trigonal Al3B5N8 [P3m1] / LDA / electronic DOS in a window of about ±0.4 eV centered on the Fermi energy 0.177 states/eV per atom
trigonal Ga4Al2N5Sb [P3m1] / SevenNet-0 (machine-learned potential) / arithmetic mean of the Voigt and Reuss shear moduli 33.21 GPa / VRH Young's modulus 88.41 GPa / single-crystal elastic constant C11 210.8 GPa / single-crystal elastic constant C12 90.43 GPa / single-crystal elastic constant C13 34.63 GPa / single-crystal elastic constant C33 109.2 GPa
monoclinic MgSn5O6 [Cm] / HSE06@PBE / computed energy gap 1.25 eV
orthorhombic Fe3Co2Ni [Cmmm], -1.5% [100] uniaxial strain / PBEsol / lattice constant a 3.738 angstrom / b lattice parameter 11.31 angstrom / unit-cell parameter c 3.093 angstrom / ρ 8.737 g cm⁻³ / average nearest-neighbor distance ⟨dNN⟩ 2.421 angstrom / smallest first-neighbour distance of iron 2.416 angstrom
LaPb2NbO6 [Amm2] / r2SCAN (remark: doubtful: it includes the strain energy of another functional's geometry) / formation enthalpy -2.41 eV per atom
ZnHgSeTe [P3m1], on the lattice of CdHgSeTe / PET-OMat-S (machine-learned potential) / arithmetic mean of the Voigt and Reuss shear moduli 13.03 GPa / VRH Young's modulus 33.11 GPa / single-crystal elastic constant C11 38.31 GPa / single-crystal elastic constant C12 19.28 GPa / single-crystal elastic constant C13 10.94 GPa / single-crystal elastic constant C33 58.83 GPa
CdHgS2 [R3m], -0.5% uniaxial strain along [11-20] / PET-MAD-S 1.6 (machine-learned potential) / strain energy 0.070 meV per atom / uniaxial stress (tension positive) -0.183 GPa
tetragonal Sb [P4/mmm] / r2SCAN / computed energy gap 0.00 eV; vs experiment: Sb (amorphous): band gap = 0.1 eV
orthorhombic Sr3MnTaO7 [Aea2] / PBE+U / maximum atom-resolved spin moment 3.900 Bohr magnetons
2H-AgGaO2 [P63/mmc], -2.4% biaxial strain in the (0001) plane / PBE / strain perpendicular to the (0001) plane 0.858 %
tetragonal Ru2PtAgAl [I4mm] / SevenNet-l3i5 (machine-learned potential) / arithmetic mean of the Voigt and Reuss shear moduli 35.65 GPa / VRH Young's modulus 99.85 GPa / single-crystal elastic constant C11 215.7 GPa / single-crystal elastic constant C12 153.4 GPa / single-crystal elastic constant C13 158.8 GPa / single-crystal elastic constant C33 164.1 GPa
monoclinic SnSSe [Cm] / r2SCAN+D3(BJ) / electron effective mass 0.38 m_0
monoclinic Sc2TaNbO8 [P2] / PBE / electron effective mass 2.00 m_0
cubic HfO2 / BLYP / hole conductivity effective mass (directional harmonic mean) 0.727 m_0
tetragonal Sr2AsVO6 [P4/mmm] / MACE-MPA-0 (machine-learned potential) / arithmetic mean of the Voigt and Reuss shear moduli 76.78 GPa / VRH Young's modulus 195.2 GPa / single-crystal elastic constant C11 218.8 GPa / single-crystal elastic constant C12 101.6 GPa / single-crystal elastic constant C13 103.4 GPa / single-crystal elastic constant C33 227.2 GPa
trigonal Pd6SiGe2 [P3], +2.4% isotropic strain within the (0001) plane / PBE / lattice constant a 6.844 angstrom / unit-cell parameter c 3.379 angstrom / ρ 9.835 g cm⁻³ / average nearest-neighbor distance ⟨dNN⟩ 2.517 angstrom / smallest first-neighbour distance of palladium 2.469 angstrom / maximum distance from Pd to its first-shell neighbors 3.353 angstrom